Crystal & Space group & System & Method & Result & experiment \\
\hline
TaPt & P4/nmm, #129 & - & r2SCAN & resistivity times mean free path, ρλ (in the basal plane) 10.37 10⁻¹⁶ Ω m²; resistivity times mean free path, ρλ (along c) 19.38 10⁻¹⁶ Ω m²; energy relative to the P4/mmm structure 12.62 meV/atom & - \\
davemaoite (monocalcium silicate) & Pm-3m, #221 & uniaxial strain ε = +1% along [001] & LDA & lowest optical phonon at the zone centre (negative if imaginary) 217.0 cm⁻¹; mean electronic relative permittivity 3.823; long-wavelength refractive index (mean over directions) 1.955; birefringence (extraordinary less ordinary index) 0.005 & unstrained CaSiO3 (wollastonite, P-1): refractive index 1.632 (at 589 nm, single listed value); unstrained CaSiO3 (wollastonite, triclinic, P-1): size of the birefringence 0.014 (at 589 nm, natural mineral) \\